First-principles data

crystal	case	method	remark	d_min(Ti–Si) [Å]	maximum bond distance r_max(Ti–Si) [Å]	r(Ti_surf–S_ads) [Å]
clean C54 TiSi2(001) surface	surface Ti atom (bonded to 8 Si, and to S of the adsorbate; level with the adsorbate-free surface's top heavy atom) beside intact adsorbed MeSH, coverage 0.64 per nm²	r²SCAN+rVV10	the thin slab distorts; the surface is metastable, as it has a lower form	2.56	2.89	2.57